Calculated properties

Pt2CuGa (Fm-3m)
functional: DFT (r2SCAN)
density: 15.60 g/cm³
mean distance to the nearest neighbour: 2.626 Å
lattice constant a: 6.064 Å
mean distance from the Ga site to its 8 nearest neighbours: 2.626 Å

Na2CuSbS4 (I-42m)
functional: DFT (r2SCAN)
density: 3.068 g/cm³
mean distance to the nearest neighbour: 2.433 Å
lattice constant a: 5.470 Å
lattice constant c: 13.01 Å
mean distance from the Na site to its 4 nearest neighbours: 2.719 Å

ScFeO$_{3}$ (Amm2)
functional: DFT-PBEsol
remark: not the ground state
density: 4.004 g/cm³
mean distance to the nearest neighbour: 1.933 Å
lattice constant a: 3.263 Å
lattice constant b: 3.891 Å
lattice constant c: 9.723 Å
mean distance from the Sc site to its 6 nearest neighbours: 2.105 Å

LiLa$_{2}$AuO$_{2}$S$_{2}$ (P-4m2)
functional: DFT (r2SCAN)
density: 6.636 g/cm³
mean distance to the nearest neighbour: 2.467 Å
lattice constant a: 4.055 Å
lattice constant c: 8.793 Å
mean distance from the S site to its 4 nearest neighbours: 2.560 Å

CsKCa$_{2}$Sb$_{2}$ (P4mm)
functional: DFT (r2SCAN)
density: 3.282 g/cm³
mean distance to the nearest neighbour: 3.375 Å
lattice constant a: 5.410 Å
lattice constant c: 8.569 Å
mean distance from the Sb site to its 4 nearest neighbours: 3.172 Å

SrAu2CuSn (I-4m2)
functional: DFT (r2SCAN)
density: 9.801 g/cm³
mean distance to the nearest neighbour: 2.843 Å
lattice constant a: 4.310 Å
lattice constant c: 12.11 Å
mean distance from the Cu site to its 4 nearest neighbours: 2.718 Å

MnWB$_{4}$ (Immm)
functional: DFT (r2SCAN)
density: 9.127 g/cm³
mean distance to the nearest neighbour: 1.954 Å
mean distance from Mn to its 12 nearest neighbours: 2.376 Å
mean distance from W to its 12 nearest neighbours: 2.386 Å

γ-dinickel orthosilicate, (110)-plane biaxial strain: +1.6%
functional: hybrid DFT (HSE06)
density: 5.239 g/cm³
mean distance to the nearest neighbour: 1.778 Å
shortest distance from Si to its first shell of neighbours: 1.661 Å
longest distance from Si to its first shell of neighbours: 1.663 Å
strain normal to the (110) plane: -1.244 %
observed: unstrained Ni2SiO4 (spinel, Fd-3m): density = 5.35 g/cm³ (298 K, X-ray)

CsRb$_{2}$K$_{3}$TeS$_{2}$Se$_{3}$ (P1)
functional: hybrid DFT (HSE06)
density: 3.029 g/cm³
mean distance to the nearest neighbour: 2.882 Å
lattice constant a: 8.212 Å
lattice constant b: 8.272 Å
lattice constant c: 8.268 Å
mean distance from Rb to its 12 nearest neighbours: 4.026 Å

Sn$_{4}$PbSeTe$_{4}$ (Cm)
functional: DFT (r2SCAN)
density: 6.513 g/cm³
mean distance to the nearest neighbour: 2.993 Å
lattice constant a: 15.20 Å
lattice constant b: 4.473 Å
lattice constant c: 10.94 Å
β of the conventional cell: 119.4 °

Ag$_{3}$CuAl$_{4}$ (P4/mmm)
functional: DFT (r2SCAN)
density: 6.568 g/cm³
mean distance to the nearest neighbour: 2.749 Å
lattice constant a: 4.013 Å
lattice constant c: 7.771 Å
mean distance from the Ag site to its 8 nearest neighbours: 2.809 Å

TaRu$_{5}$Al$_{4}$ (P4/mmm)
functional: DFT (r2SCAN)
density: 9.531 g/cm³
mean distance to the nearest neighbour: 2.603 Å
lattice constant a: 3.044 Å
lattice constant c: 14.94 Å
mean distance from the Ta site to its 14 nearest neighbours: 2.830 Å

InSH (P-6m2)
functional: DFT (r2SCAN)
density: 5.640 g/cm³
mean distance to the nearest neighbour: 2.343 Å
lattice constant a: 3.632 Å
lattice constant c: 3.811 Å
mean distance from the In site to its 3 nearest neighbours: 2.097 Å

Ti$_{5}$AgAl$_{4}$ (P4/mmm)
functional: DFT (r2SCAN)
density: 4.672 g/cm³
mean distance to the nearest neighbour: 2.806 Å
lattice constant a: 2.814 Å
lattice constant c: 20.44 Å
mean distance from the Ag site to its 12 nearest neighbours: 2.888 Å

GaAl$_{3}$As$_{2}$Sb$_{2}$ (P-4m2)
functional: DFT (r2SCAN)
density: 4.363 g/cm³
mean distance to the nearest neighbour: 2.544 Å
lattice constant a: 4.192 Å
lattice constant c: 11.78 Å
mean distance from the As site to its 4 nearest neighbours: 2.500 Å

Pt$_{4}$Si$_{3}$Ge$_{5}$ (P-43m)
functional: DFT (r2SCAN)
density: 9.801 g/cm³
mean distance to the nearest neighbour: 2.547 Å
lattice constant a: 5.925 Å
mean distance from Si to its 4 nearest neighbours: 2.547 Å
mean distance from Ge to its 4 nearest neighbours: 2.577 Å

Al$_{8}$As$_{7}$N (F-43m)
functional: DFT (r2SCAN)
density: 3.744 g/cm³
mean distance to the nearest neighbour: 2.296 Å
lattice constant a: 11.02 Å
mean distance from As to its 4 nearest neighbours: 2.440 Å
mean distance from N to its 4 nearest neighbours: 2.073 Å

Ga$_{7}$As$_{6}$Bi (I-4m2)
functional: DFT (r2SCAN)
density: 5.683 g/cm³
mean distance to the nearest neighbour: 2.483 Å
lattice constant a: 4.077 Å
lattice constant c: 40.31 Å
mean distance from the Bi site to its 4 nearest neighbours: 2.658 Å

Y$_{2}$LaInO (P4/mmm)
functional: DFT (r2SCAN)
density: 6.351 g/cm³
mean distance to the nearest neighbour: 2.632 Å
lattice constant a: 4.825 Å
lattice constant c: 5.026 Å
mean distance from the La site to its 2 nearest neighbours: 2.513 Å

AlInO$_{3}$ (P6$_{3}$/mmc)
functional: hybrid DFT (HSE06)
density: 5.350 g/cm³
mean distance to the nearest neighbour: 2.034 Å
lattice constant a: 3.335 Å
lattice constant c: 12.23 Å
mean distance from the Al site to its 6 nearest neighbours: 2.107 Å

Ga$_{3}$In$_{2}$As$_{4}$Sb (R3m)
functional: DFT (r2SCAN)
density: 5.433 g/cm³
mean distance to the nearest neighbour: 2.530 Å
lattice constant a: 4.193 Å
lattice constant c: 51.80 Å
mean distance from the In site to its 4 nearest neighbours: 2.657 Å

Ta$_{4}$CO (C2/m)
functional: DFT (r2SCAN)
density: 15.25 g/cm³
mean distance to the nearest neighbour: 2.177 Å
lattice constant a: 11.19 Å
lattice constant b: 3.085 Å
lattice constant c: 5.329 Å
β of the conventional cell: 117.2 °

V$_{2}$Rh$_{2}$ZnIn (P4mm)
functional: DFT (r2SCAN)
density: 8.929 g/cm³
mean distance to the nearest neighbour: 2.616 Å
mean distance from Zn to its 14 nearest neighbours: 3.018 Å
mean distance from In to its 14 nearest neighbours: 3.091 Å

CsO$_{2}$F$_{2}$ (C2/m)
functional: DFT-PBEsol
density: 2.624 g/cm³
mean distance to the nearest neighbour: 1.850 Å
lattice constant a: 7.651 Å
lattice constant b: 4.582 Å
lattice constant c: 7.504 Å
β of the conventional cell: 102.5 °